Computed values

optB88-vdW//rev-vdW-DF2 run on BH3 adsorbed on Mo(110) precovered with 1.7 (CH3)3CN per nm², 1.75 nm² cell (remark: the same calculation in rev-vdW-DF2 missed its lab check on clean surfaces) finished: adsorption energy (negative if bound) = -2.86 eV